Computed values

As2 O6 Pb1 [P-31m, trigonal] | HSE06 | formation energy: -1.28 eV/atom
Al1 Pt7 [P4/mmm, tetragonal] | r2SCAN | formation energy: -0.35 eV/atom
As2 Ba2 Hg1 [Pmm2, orthorhombic] | r2SCAN+rVV10 | formation energy: -1.03 eV/atom
Lu1 Nb1 O6 Ti1 [P1, triclinic] | HSE06 | formation energy: -3.11 eV/atom
Ba1 Cs4 I6 [C2/m, monoclinic] | r2SCAN+rVV10 | formation energy: -1.81 eV/atom
Cs1 I3 Tl1 [Cmcm, orthorhombic] | r2SCAN+rVV10 | formation energy: -0.98 eV/atom
AgScF6 [P21/c] | r2SCAN+rVV10 | formation energy: -2.71 eV/atom
zirconia (ZrO2) [P-43m, cubic] | r2SCAN | formation energy: -3.70 eV/atom; vs experimental value: ZrO2 (baddeleyite, P21/c): formation enthalpy = -1100.6 kJ/mol
Ba1 Na4 P2 [R-3m, rhombohedral] | r2SCAN+rVV10 | formation energy: -0.67 eV/atom
Br1 F3 Sn2 [P213, cubic] | r2SCAN | formation energy: -2.04 eV/atom
Ru1 Sn1 Th1 [P4/nmm, tetragonal] | r2SCAN | formation energy: -0.59 eV/atom
Ni1 P4 Si3 [I-42m, tetragonal] | r2SCAN | formation energy: -0.30 eV/atom